DFT results

When cubic Ni3RhAl4 (Im-3m, #229) is calculated with LDA, the N(E) within ~0.2 eV of EF is 0.546 states/eV per atom.
We ran EAM (force field) on orthorhombic Fe2Co2PtNi (Amm2, #38) (+1% (001) biaxial strain) and found that its E(ε) − E(0) is 1.138 meV per atom and its average in-plane stress (tensile positive) is 1.597 GPa.
We ran MACE-MPA-0 (machine-learned potential) on SrCaTi2O6 (P4mm) (+3.6% biaxial strain in the (001) plane) and found that its mean atomic volume is 12.6 Å3/atom.
When tetragonal EuGaAl3 (I-4m2, #119) (-1% (001) biaxial strain) is calculated with PBEsol, the mean atomic volume is 20.1 Å3/atom.
We ran PBEsol on cubic Y2Mn2O7 (Fd-3m, #227) (-2.25% strain applied along the [001] axis) (remark: doubtful) and found that its orientationally averaged effective hole mass (harmonic average) is 1.924 m_0.
We ran r²SCAN on tetragonal BAlN2 (P-4m2, #115) and found that its CBM effective mass is 0.42 m_0.
We ran GW (G0W0@PBE) on trigonal Zn3SSeTe (P3m1, #156) (-0.75% (0001) biaxial strain) and found that its calculated direct band gap is 0.814 eV.
We ran PBE on monoclinic Rb2Cu2Cl3Br3 (Cm, #8) (lattice parameters set to Cs2Cu2Cl3Br3 values) and found that its N(E) within ~0.2 eV of EF is 0.391 states/eV per atom, its spin polarization ratio near the Fermi energy is -54.29 % and its maximum local spin moment is 0.469 μ_B.
When Ge3Si (P-4m2) (+2% uniaxial strain along [001], other dimensions held) is calculated with PBE, the average distance from each atom to its closest neighbor is 2.462 Å, the min. Si–1NN distance is 2.451 Å and the maximum first-shell bond length around silicon is 2.451 Å.
We ran HSE06@PBE on rhombohedral aluminum trifluoride and found that its calculated direct band gap is 9.924 eV. In the lab, it shows a band gap of 11.0 eV (approximate value).
When hexagonal KSrCO3F (P-6m2, #187) (+3% strain applied along the [0001] axis) is calculated with r²SCAN (remark: doubtful), the orientationally averaged effective hole mass (harmonic average) is 1.954 m_0.
When rock-salt sodium hydride is calculated with rSCAN, the formation enthalpy is -0.28 eV per atom. Experiment gives it a formation enthalpy of -13.7 kcal/mol (rock-salt, 298 K).
We ran PBEsol+U on cubic BaCaHf2O6 (Fm-3m, #225) and found that its Hill-averaged Poisson ratio is 0.253, its aggregate compressional wave velocity VP is 6.398 km s⁻¹, its aggregate shear-wave velocity VS is 3.681 km s⁻¹ and its Debye characteristic temperature from elastic data is 505.4 K.
When Pd2Si (Fm-3m) (+1.5% biaxial strain in the (001) plane) is calculated with PET-OMat-S (machine-learned potential) (remark: without LO-TO splitting), the highest phonon wavenumber at q = 0 (without LO–TO splitting) is 300 cm-1.
We ran PW91 on a sheet of Mg2SiSe6S (-1.5% biaxial strain in its plane) (remark: doubtful: the cells may differ in a second way, such as a distortion that only some of them made, so their differences needn't come from the stated change) and found that its valence band maximum below the vacuum level is 5.97 eV.
When a nanosheet of BiSbSe3 (+1.2% in-plane biaxial strain) is calculated with PET-MAD-S 1.6+D3(BJ) (machine-learned potential), the softest optical mode frequency at q = 0 (negative if unstable) is 41.71 cm-1.
We ran PBEsol on hexagonal InGaGe (P63/mmc, #194) and found that its mean atomic volume is 22.0 Å3/atom.
When Ti5C2N3 (I4/mmm) (+3% uniaxial strain along [001]) is calculated with PET-OMat-S (machine-learned potential), the mean atomic volume is 10.0 Å3/atom.
When trigonal SiSbCl (P3m1, #156) is calculated with LDA, the Fermi velocity averaged over the Fermi surface is 4.453 10⁵ m/s.
We ran TPSS on TiHfC2 (R3m) (remark: doubtful) and found that its orientationally averaged effective hole mass (harmonic average) is 0.776 m_0.
We ran r²SCAN on a sheet of ScTeCl (+2% uniaxial strain along a shortest lattice vector, other dimensions held) and found that its valence band maximum below the vacuum level is 7.22 eV.
We ran HSE06@PBE on orthorhombic niobia (Cmmm, #65) and found that its calculated band gap is 3.41 eV. Measurements on Nb2O5 (phase not stated) find a band gap of 3.4 eV (approximate).
When AlInGa2O6 (P-3m1) (-0.75% biaxial strain in the (10-10) plane) is calculated with HSE06@PBE, the calculated direct band gap is 3.635 eV.
When tetragonal Rh2NiAgAl12 (I4/mmm, #139) (pressure: 8 GPa) is calculated with PBEsol, the N(E) within ~0.4 eV of EF is 0.332 states/eV per atom.
When tetragonal InAlP2 (P-4m2, #115) (-0.8% (001) biaxial strain) is calculated with PW91, the mean atomic volume is 23.6 Å3/atom.
When orthorhombic MnFe2Pd3Ni6 (Pmm2, #25) (+0.8% (001) biaxial strain) is calculated with PET-OMat-S (machine-learned potential), the E(ε) − E(0) is 1.050 meV per atom and the average in-plane stress (tensile positive) is 1.667 GPa.
When monoclinic Mg5ZnO6 (P2/m, #10) (shear strain of +2.25% between the [001] and [100] directions) is calculated with PBE, the E(ε) − E(0) is 1.433 meV per atom and the shear stress τ is 2.101 GPa.
We ran PBE+D3(BJ) on Sn2CuO3 (Cmm2) and found that its mean atomic volume is 16.5 Å3/atom.
We ran PBE on tetragonal Pb2HfTiO6 (P4mm, #99) and found that its softest optical mode frequency at q = 0 (negative if unstable) is -62.98 cm-1.
When B2NP (R3m) (+0.75% biaxial strain in the (0001) plane) is calculated with GW (G0W0@PBE), the calculated band gap is 1.37 eV.
We ran SCAN on cubic HgSe2 (Pa-3, #205) and found that its mean atomic volume is 25.8 Å3/atom.
When tetragonal CsAuCl3 perovskite (+0.8% strain applied along the [001] axis) is calculated with MACE-MPA-0+D3(BJ) (machine-learned potential), the E(ε) − E(0) is 0.244 meV per atom and the stress along the uniaxial loading direction (positive for tension) is 0.316 GPa.